## Cu substituting for Al at the metastable form of the coincidence interface of Al-terminated θ-CuAl2(001) with N-terminated WC-type TaN(0001), most stable site, one antisite atom per 1.08 nm², matched at 3:15 surface cells, rotated by 15°, TaN strained by 0.1% and -3.7%
r2SCAN results
remark: an idealized interface, with no sites tried inside the TaN; the clean interface may be only metastable; a lower structure may exist
smallest Cu-Al interatomic spacing involving the antisite atom: 2.51 Å
shortest Cu-Cu bond length at the antisite atom: 2.58 Å
q_Bader(Cu antisite): -1.62 e
V_Voronoi of the Cu antisite atom: 13.6 Å^3

## Cu substituting for Al at the coincidence interface of Al-terminated θ-CuAl2(001) with O-terminated α-quartz SiO2(0001), most favourable site, a single antisite atom per 1.08 nm², 3:5 in-plane cell ratio, misoriented by 15°, SiO2 strained 3.5%/-0.4%
r2SCAN results
remark: an idealized interface, with no sites tried inside the SiO2; the partner has distorted; a lower structure may exist
smallest Cu-Al interatomic spacing involving the antisite atom: 2.43 Å
shortest Cu-Cu bond length at the antisite atom: 2.48 Å
smallest Cu-O interatomic spacing involving the antisite atom: 3.29 Å
q_Bader(Cu antisite): -1.70 e
V_Voronoi of the Cu antisite atom: 15.3 Å^3